DFT results

At the GGA-PBEsol level, a Nb_Zr center (site 1 of 2) in orthorhombic Zr₃HfO₈ (Pmm2) (1 in 6) (remark: doubtful) shows a largest spin moment on one atom of 0.716 μB.
At the rev-vdW-DF2 level, monoclinic Hf₂SnS₆ (C2/m) shows a calculated band gap of 0.6 eV.
According to GGA-PBEsol, the D022 tantalum trialuminide(100) surface (7.7 Å film) has a work function of 4.4 eV. When TaAl3 (phase not stated) is measured, the work function is 3 eV (1500 K, approximate).
According to GGA-PBE, the (11-20) surface of alpha-NaFeO2 (R-3m) (4.6 Å film) (remark: not the ground state) has a density of states within about 0.2 eV of the Fermi level of 0.361 states/eV per atom, a spin polarisation near the Fermi level of 0.78 % and a largest spin moment on one atom of 2.881 μB.